r2SCAN meta-GGA run on ZrSi6 (R-3m, no. 166) finished: heat of formation = -0.1 eV per atom